## In2WO6 (P42/mnm)
Boltzmann equation in the hybrid HSE06 results
relative coherence contribution to the lattice thermal conductivity at 300 K (BTE, HSE06): 5.24 %
κL anisotropy (max/min) at 300 K from the HSE06 phonon BTE: 1.01
lowest principal lattice thermal conductivity (LTC) at 300 K from an HSE06 phonon BTE calculation: 10.26 W/m·K
mode-averaged relative phonon linewidth ⟨Γ/ω⟩ (HSE06 + BTE, 300 K): 2.64 %
average κL at 300 K (HSE06, BTE): 10.34 W/m·K
κl,avg (HSE06, T = 300 K, grain size 20 nm): 4.23 W/m·K